First-principles data

## diamond cubic silicon, Pt_Si–Oᵢ, charge -1, spin 1/2, about Cs symmetry, nucleus: Si with 4 Si at 2.35 to 2.37 Å, 3.81 Å from the atom with the most spin, mean of 2 alike
HSE06 hybrid DFT results
remark: sensitive to the k-mesh; rough, as it's sensitive to the k-mesh; the isotropic part lacks core polarization
Si-29 contact hyperfine constant: -31.0 MHz
b(²⁹Si) (A∥ = a + 2b): -3.51 MHz